Compound & Symmetry & Functional & Theoretical energy band gap [eV] \\
\hline
Ca$_{3}$ZnO & Pm-3m, cubic & DFT-HSE06 & 0.0 \\